DFT results

hybrid DFT (HSE06) gives C on Al's site next to Zn on Al's site in α-Al2O3 [R-3c] (charge +2, spin 1, about C1 symmetry, nucleus: Al with 6 O at 1.79 to 2.00 Å, 3.32 Å from the atom with the most spin) a ²⁷Al quadrupolar coupling constant of -4.30 MHz, a quadrupolar asymmetry parameter η_Q of 0.44, a net spin within the atom's Voronoi cell of -0.009 electrons, a spin-up minus spin-down s occupation in the atom's PAW sphere of -0.003 electrons, a p contribution to the site's PAW-sphere spin magnetisation of -0.005 electrons and a d contribution to the site's PAW-sphere spin magnetisation of -0.001 electrons.